First-principles data

When LaMoN₃ in Cm is calculated with r²SCAN, the bulk modulus B is 99 GPa.
When Li4Fe4GeAs3 in P4mm is calculated with r²SCAN, the bulk modulus B is 53 GPa.
We ran r²SCAN+U on MoO₄Sr₂ in Cmce and found that its bulk modulus B is 131 GPa.
When Bi₂Cu₃O₆ in R-3m is calculated with r²SCAN+U+rVV10, the bulk modulus B is 102 GPa.
We ran r²SCAN+rVV10 on tribarium diantimonide in Pnma and found that its bulk modulus B is 28 GPa.
We ran r²SCAN on zinc silicate in Imma and found that its bulk modulus B is 85 GPa.
We ran r²SCAN on V2O in C2/m and found that its bulk modulus B is 171 GPa.
When AuGeMoP₃ in R3m is calculated with r²SCAN+rVV10, the bulk modulus B is 112 GPa.